* MgCu2SiS4 in I-42m: PET-OMAD-S (machine-learned potential) stiffness matrix element C44 40.27 GPa, VRH Poisson's ratio 0.339, polycrystalline P-wave velocity 5.843 km s⁻¹, transverse wave speed c_T in a polycrystalline solid 2.881 km s⁻¹, elastic-constant Debye temperature T_D 365.9 K
* Mg2Ga in P63/mmc, (10-11) surface, 10.6 Å film: HSE06 work function 3.86 eV
* BaSr2Sc2O6 in I4/mmm: r²SCAN formation energy per atom -3.34 eV atom⁻¹
* Sb3Se4 in R-3m, sheet, 1 layer: r²SCAN+D3(BJ) formation energy per atom -0.13 eV atom⁻¹
* Hf2CrN3 in I4/mmm: PBEsol transverse wave speed c_T in a polycrystalline solid 3.591 km s⁻¹, elastic-constant Debye temperature T_D 538.2 K
* Mg5RhIn2 in Amm2: PBEsol cell volume per atom 19.1 Å3/atom
* cotunnite hafnium(IV) oxide, Li_Hf, 1-in-8 replacement: PBEsol+SOC total magnetic moment per cell 2.925 μ_B, maximum local spin moment 0.403 μ_B, maximum absolute m_orb over all atomic sites 0.006 μ_B
* Sc3TeSe in P21/m, (010) surface, 7.8 Å film: rev-vdW-DF2 work function 3.63 eV
* Sr2WAgO6 in C2/m, neutral H_i, supercell of 30 atoms: BEEF-vdW D(E) averaged from about 0.4 eV below to about 0.4 eV above E_F 0.209 states/eV per atom
* ScFe6Ge4 in R-3m: PBEsol (remark: not the ground state) magnetization M 0.90 μB per atom
* BaPtZn3 in I4mm: PBEsol cell volume per atom 20.6 Å3/atom
* V2Sn2S5Se3 in Pm, Ga_Sn (next to 3 S and 3 Se), 1-in-4 replacement: r²SCAN+D3(BJ) (remark: doubtful: the cells may differ in a second way, such as a distortion that only some of them made, so their differences needn't come from the stated change) D(E) averaged from about 0.4 eV below to about 0.4 eV above E_F 0.405 states/eV per atom, spin polarisation of the electronic states near the Fermi level 58.43 %, total magnetic moment per cell 3.322 μ_B, maximum local spin moment 1.242 μ_B
* ThS2 in Fm-3m, (111) surface, 11.4 Å film: HSE12s EA 3.44 eV
* NiAgCu2 in P4/mmm, Au_Ni, 1-in-8 replacement: r²SCAN+rVV10 D(E) averaged from about 0.4 eV below to about 0.4 eV above E_F 0.572 states/eV per atom
* MnCo2Al in Fm-3m, Pb_Mn, 25% Pb substitution: PBEsol+DMFT maximum PM-phase persistent d-shell moment 3.407 μ_B, max. d-shell μ_inst 3.594 μ_B
* BaBi5 in Immm, (100) surface plane, 5.1 Å thick layer: r²SCAN work function 3.73 eV